We ran PBE0 on the V_Pb× defect in orthorhombic ScPb2TaO6 (Amm2) (cell size N_atoms = 30) (remark: doubtful) and found that its calculated maximum bandgap in the neighbourhood of the Fermi energy is 2.223 eV. When the Se_Te× defect (site 2 of 3) in a sheet of Sb4SeTe5 (cell size N_atoms = 20) is calculated with DFT-PBE (remark: doubtful), the ionisation energy is 5.09 eV. We ran DFT-PBEsol on M'-type gadolinium tantalate and found that its largest on-site spin moment is 6.784 Bohr magnetons. We ran DFT-PBEsol on the orthorhombic PbGeSSe(100) surface (Pmn21) (thickness t = 6.1 Å) and found that its electron affinity (EA) is 4.05 eV. We ran HSE06@PBE on the zinc-blende tin carbide(110) surface (5.3-Å-thick slab passivated with hydrogen) and found that its ionisation energy is 5.15 eV. We ran DFT-PBE on orthorhombic GeSiO4 (C2221) and found that its unit-cell parameter a is 7.180 angstrom, its lattice parameter b is 7.189 angstrom and its c lattice constant is 7.113 angstrom. When NiAs-type CrTe (P63/mmc) is calculated with AM05, the electronic density of states near the Fermi level (within about 0.4 eV) is 0.694 states/eV per atom, the spin polarization P close to the Fermi level is 31.43 % and the largest on-site spin moment is 3.207 Bohr magnetons. Experiment gives it an ordered moment of 2.45 μB (NiAs type, for Cr). When a free-standing 2D crystal of monoclinic MoSTe (Cm) (2 layers thick) is calculated with DFT-PBE (remark: doubtful), the ionisation energy is 4.49 eV. We ran mBJ on a neutral Mg-on-Al antisite in MgCdGa2Al2O8 (Imm2) (28-atom cell) and found that its total magnetization of the cell is 1 Bohr magnetons and its largest on-site spin moment is 0.302 Bohr magnetons. When the V_Li× defect (4-fold site) in cubic Li4ZnCd3As4 (P-43m) (cell size N_atoms = 24) is calculated with PW91, the calculated occupied-unoccupied gap is 0.000 eV. When Ag2AuIn (F222) is calculated with DFT-PBE (remark: doubtful: it includes the strain energy of another functional's geometry), the ΔH_mix relative to Au3In (I4/mmm) and Ag3In (I4/mmm) is -43.12 meV/atom. When the Si_As defect (site 1 of 2) in trigonal Rb3As5O9 (P31m) (1 of 10 replaced) is calculated with DFT-r2SCAN, the unit-cell parameter a is 8.358 angstrom, the c lattice constant is 5.701 angstrom, the mean distance between the dopant and its 3 nearest neighbours is 1.641 angstrom and the per-atom volume change ΔV/V0 is -2.564 %. We ran DFT-r2SCAN on a (100) film of Pd2PtCo3O6 (about 13 Å thick (on the ordered crystal's own axes), with S for the outermost O) and found that its E_vac − EF is 5.34 eV. We ran DFT-PBE on a thin (001)-oriented layer of silicon dioxide (about 8 Å thick, with germanium in place of the outermost silicon) and found that its mean nearest-neighbour distance is 1.772 angstrom, its thickness between the outermost atoms is 7.165 angstrom and its distance from a substituent to the closest unsubstituted atom of the slab is 1.796 angstrom. We ran HSE06@PBE on the wurtzite cadmium telluride(11-20) surface (thickness t = 7.0 Å) and found that its ionisation energy is 5.93 eV. In experiments on CdTe (F-43m), the ionisation energy is 5.72 eV. We ran PET-OMAD-S+D3(BJ) (machine-learned potential) on monoclinic Ge2AsP (Cm) and found that its wavenumber of the lowest-lying optical phonon at the Brillouin zone centre (negative if imaginary) is 58.35 1/cm. We ran HSE06@PBE on the N_O defect in rhombohedral LiAlC2O6 (R-3) (1 of 24 replaced) and found that its calculated occupied-unoccupied gap is 3.374 eV, its total magnetization of the cell is 1 Bohr magnetons and its largest on-site spin moment is 0.294 Bohr magnetons. We ran DFT (LDA) on the (11-20) surface of RbAsF6 (R-3) (7.6 Å film) and found that its electron affinity (EA) is 4.03 eV. When a neutral Si vacancy (site 5 of 9) in GeSi9 (Cm) (30-atom cell, Si-rich) is calculated with SCAN (remark: doubtful: it includes the strain energy of another functional's geometry), the defect formation enthalpy ΔHf is 4.03 eV. We ran PET-OMat-S+D3(BJ) (machine-learned potential) on orthorhombic Cd4HgTe5 (Imm2) and found that its ΔEf is -0.30 eV/atom. When Mn4Sb3As (P-6m2) is calculated with DFT-PBE, the volume is 19.3 Å³ per atom. When the tetragonal Ta2NbC3(001) surface (I4/mmm) (thickness t = 6.7 Å) is calculated with DFT-PBE, the electronic density of states near the Fermi level (within about 0.2 eV) is 0.386 states/eV per atom. We ran DFT-PBE on MnP-type platinum silicide and found that its electronic density of states near the Fermi level (within about 0.2 eV) is 0.241 states/eV per atom. When the V_Mo× defect (site 1 of 2) in orthorhombic Mo3ReS8 (Imm2) (supercell size: 24 atoms, reference: pure elements) is calculated with MACE-MPA-0 (machine-learned potential) (remark: doubtful: it includes the strain energy of another functional's geometry), the defect formation enthalpy ΔHf is 5.46 eV. When triclinic BiP6 (P-1) is calculated with DFT-PBEsol, the electronic density of states near the Fermi level (within about 0.4 eV) is 0.400 states/eV per atom. We ran vdW-DF2 on BaSeO4 (Pnma) and found that its calculated minimum direct energy gap is 3.735 eV. We ran PBE+D3 on the zinc-blende aluminum nitride(110) surface (thickness t = 7.7 Å) and found that its surface energy γ is 2.76 J m⁻². When the Mo_Nb× defect in trigonal NbMo2 (P-3m1) (molybdenum-rich, 27 atoms/cell) is calculated with DFT-PBEsol, the defect formation enthalpy ΔHf is -0.13 eV. When the orthorhombic Li4C2PN3(110) surface (Amm2) (thickness t = 8.0 Å) is calculated with DFT-PBE (remark: doubtful: it includes the strain energy of another functional's geometry), the surface energy γ is 0.10 J m⁻². When Sn3Ag4In5 (Cm) is calculated with DFT-PBEsol, the volume is 22.1 Å³ per atom. When the As_Sb× defect (site 2 of 2) in trigonal Ga4PAsSb2 (P3m1) (supercell size: 32 atoms, reference: pure elements) is calculated with SCAN (remark: doubtful: it includes the strain energy of another functional's geometry), the defect formation enthalpy ΔHf is -0.51 eV. When Al2Cu (Immm) is calculated with DFT-PBEsol, the unit-cell parameter a is 2.802 angstrom, the lattice parameter b is 3.760 angstrom and the c lattice constant is 8.139 angstrom.